First-principles data

ordered Hf2Te0.5S0.5 [P6_3/mmc]
functional: anisotropic Eliashberg theory in r2SCAN
superconducting transition temperature from anisotropic Eliashberg theory with the r2SCAN functional: 0.0 K

TaB2 [R-3m]
functional: anisotropic Eliashberg theory in r2SCAN
superconducting transition temperature from anisotropic Eliashberg theory with the r2SCAN functional: 4.0 K

ε-Ag3Sn [Pmmn]
functional: anisotropic Eliashberg theory in r2SCAN
superconducting transition temperature from anisotropic Eliashberg theory with the r2SCAN functional: 0.0 K
experiment: superconducting temperature = 1.36 K

Sc2Hf5N7 [I4/mmm]
functional: anisotropic Eliashberg theory in r2SCAN
superconducting transition temperature from anisotropic Eliashberg theory with the r2SCAN functional: 8.4 K

SrNi2Si [R-3m]
functional: anisotropic Eliashberg theory in r2SCAN
superconducting transition temperature from anisotropic Eliashberg theory with the r2SCAN functional: 0.0 K

MgB2 [Cmmm]
functional: anisotropic Eliashberg theory in r2SCAN
superconducting transition temperature from anisotropic Eliashberg theory with the r2SCAN functional: 3.8 K
experiment: MgB2 (phase not stated): superconducting temperature = 39 K (undoped)

Mg2Cu3Ge [R-3m]
functional: anisotropic Eliashberg theory in r2SCAN
superconducting transition temperature from anisotropic Eliashberg theory with the r2SCAN functional: 0.0 K

Zr2O [P-3m1]
functional: anisotropic Eliashberg theory in r2SCAN
superconducting transition temperature from anisotropic Eliashberg theory with the r2SCAN functional: 0.2 K

Mg4In [I4/m]
functional: anisotropic Eliashberg theory in r2SCAN
superconducting transition temperature from anisotropic Eliashberg theory with the r2SCAN functional: 0.1 K

Mg2CuAl3 [P6_3/mmc]
functional: anisotropic Eliashberg theory in r2SCAN
superconducting transition temperature from anisotropic Eliashberg theory with the r2SCAN functional: 0.2 K